First-principles data

| crystal | symmetry | system | method | hole effective mass (harmonic mean over directions) [m₀] |
|---|---|---|---|---|
| InAlN$_{2}$ | C2 | in the GaAlN$_{2}$ lattice | DFT (PBEsol) | 0.529 |